- Au2Mg3 [P4/mbm]: r²SCAN, from the optical spectrum plasma energy of the free electrons 6.85 eV
- AgF6Hg2Sb [P-31m]: r²SCAN+rVV10, from the optical spectrum plasma energy of the free electrons 4.38 eV